- orthorhombic ordered Sr2Al1.5Ga1.5 [Amm2]: r²SCAN bulk modulus B0 38 GPa
- cubic YScIrNi [F-43m]: MACE-MPA-0 (machine-learned potential) bulk modulus B0 115 GPa
- rhombohedral FrK2Au3Bi2 [R-3m]: GAM bulk modulus B0 14 GPa
- trigonal SrFeO6I [P312]: PET-OMat-S (machine-learned potential) (remark: not the ground state) bulk modulus B0 88 GPa
- rhombohedral BaAgZn2 [R3m]: PET-OMAD-S (machine-learned potential) bulk modulus B0 42 GPa
- monoclinic Pt5Te [C2/m]: r²SCAN bulk modulus B0 214 GPa
- tetragonal Mn3Fe4 [I4/mmm]: PBEsol bulk modulus B0 243 GPa
- monoclinic ordered Mo0.5W0.5Ti2Al3 [Cm]: PET-MAD-S 1.6 (machine-learned potential) (remark: doubtful: it relaxed to a cell whose proportions differ from the given one's by over 8%) bulk modulus B0 126 GPa
- rhombohedral Ag2Cu4Al [R3m]: PET-OMat-S (machine-learned potential) bulk modulus B0 113 GPa
- hexagonal NbPd3 [P63/mmc]: HSE06 bulk modulus B0 216 GPa
- triclinic Cu3AgBi2O8 [P-1]: SevenNet-0 (machine-learned potential) bulk modulus B0 124 GPa
- monoclinic ordered Mg0.25Cd0.75Se0.25Te0.75 [Pm]: r²SCAN bulk modulus B0 42 GPa
- Y3Si4 [Cmcm]: PET-MAD-S 1.6 (machine-learned potential) bulk modulus B0 70 GPa
- orthorhombic KGaH2 [Cmcm]: PET-OMat-S (machine-learned potential) bulk modulus B0 19 GPa
- orthorhombic Ti3Pt2NiGe3 [Imm2]: PBEsol bulk modulus B0 164 GPa
- tetragonal GaNbO4 [I41md]: SevenNet-l3i5 (machine-learned potential) bulk modulus B0 193 GPa
- rhombohedral Cu4Al3 [R3]: HSE06 bulk modulus B0 116 GPa
- monoclinic AlSe [Cm]: r2SCAN+D3(BJ) bulk modulus B0 31 GPa
- triclinic MgBeSi2AsP3 [P1]: PET-OMAD-S (machine-learned potential) bulk modulus B0 80 GPa
- monoclinic CoRuCu10 [Cm]: PBEsol bulk modulus B0 181 GPa
- tetragonal Hf2Au3Cu [P4mm]: PBEsol bulk modulus B0 169 GPa
- Y2CrFe3Co2C2 [Fmmm]: PBEsol bulk modulus B0 171 GPa
- monoclinic Ta5Ru [C2/m]: MACE-MPA-0 (machine-learned potential) bulk modulus B0 253 GPa
- monoclinic CrPd3Pt [Cm]: PET-OMat-S (machine-learned potential) bulk modulus B0 130 GPa